According to LDA, the (110) surface of L10 NiCu (P4/mmm) (3.5 Å film) has a work function φ of 5.27 eV.

According to LDA, Si2CGe(11-20) (P3m1, #156) (film thickness 5.1 Å) has a work function φ of 5.17 eV.

According to PBE+D3(BJ), a sheet of VOCl (vanadium(III) oxide chloride) (Pmmn, #59) (thickness 1 layer) has a work function φ of 5.19 eV.

According to PBEsol, NiPt(10-10) (R-3m, #166) (film thickness 3.9 Å) has a work function φ of 5.33 eV.

At the PBEsol level, IrPtSi2(001) (P21/m, #11) (film thickness 12.1 Å) shows a work function φ of 4.71 eV.

When ZrAl3 (phase not stated) is measured, the work function is 3.31 eV (1400 K, approximate). According to PBEsol, tetragonal zirconium trialuminide(100) (film thickness 10.0 Å) has a work function φ of 4.32 eV.

According to PBE, Nb3CN2(11-20) (P-6m2, #187) (film thickness 9.0 Å) has a work function φ of 4.05 eV.

At the PBE level, PdAu(100) (P4/nmm, #129) (film thickness 4.3 Å) shows a work function φ of 4.95 eV.